We ran r2SCAN+U+rVV10 on Fe₂O₃ (space group C2/m, monoclinic) and found that its twist rate of the spin spiral is 199 ° per nm, its spin-spiral period is 18 angstrom and its canting angle from collinear alignment of the spin spiral's closest spins that rotate relative to each other is 61 deg.
We ran r2SCAN+U on MnGeO₄ (space group Pmn2₁, orthorhombic) and found that its twist rate of the spin spiral is 155 ° per nm, its spin-spiral period is 23 angstrom and its canting angle from collinear alignment of the spin spiral's closest spins that rotate relative to each other is 45 deg.